Computed values

W3MoSe2S6 (P3m1); r2SCAN+rVV10; nearest neighbours (Mo–S): 2.41 Å; nearest neighbours (W–S): 2.41 Å; nearest neighbours (W–Se): 2.51 Å